| crystal | symmetry | theory | remark | net magnetic moment [μB per atom] |
|---|---|---|---|---|
| Ti2VFe6AlSi2 | Immm, No. 71 | r2SCAN+rVV10 | - | 0.00 |
| Ba3(O2)4 | Cmmm, No. 65 | r2SCAN+rVV10 | - | 0.00 |
| CuAu-ordered GaAlAs2 | P-4m2 | r2SCAN meta-GGA | - | 0.00 |
| Chevrel-phase PrMo6S8 | - | r2SCAN meta-GGA | 4f moments left out | 0.00 |
| La4V3SiO16 | P-4m2, No. 115 | r2SCAN+U | the magnetic order is undecided | 0.04 |
| AgBiS2 | P4/mmm, No. 123 | r2SCAN+rVV10 | - | 0.00 |
| YSc12Zr6Pt45 | R3m | r2SCAN meta-GGA | the magnetic order is undecided | 0.02 |
| VO(NO3)3 | P21/c, No. 14 | r2SCAN+rVV10 | - | 0.00 |
| Ti24Ge5N21 | P3m1 | r2SCAN meta-GGA | - | 0.00 |
| CuMoN2 | P-6m2, No. 187 | r2SCAN meta-GGA | - | 0.17 |
| AcO | P3m1, No. 156 | r2SCAN+rVV10 | the magnetic order is undecided | 0.04 |
| YHf2Ta4N8 | P2/m, No. 10 | r2SCAN meta-GGA | - | 0.00 |